Computed values

According to an optimally tuned hybrid (PBE-based, with a spin-orbit correction), delafossite CuInO₂ has a computed lowest direct band gap minus fundamental band gap from the optimally tuned hybrid of 0.95 eV.